rVV10 predicts that TaSn2S3Se3 [P3m1] has a DOS near EF (about ±0.4 eV) of 0.289 states/eV per atom, a GH of 21.34 GPa, an aggregate Young's modulus Y (VRH) of 54.00 GPa, an elastic stiffness c11 of 114.7 GPa, an elastic stiffness c12 of 33.43 GPa and an elastic stiffness c13 of 15.48 GPa.
N12 gives the Vac_Ni[0] defect (site 2 of 3) in Ca2Ni3P4 [P-4m2] (36-atom cell) a DOS near EF (about ±0.4 eV) of 0.487 states/eV per atom.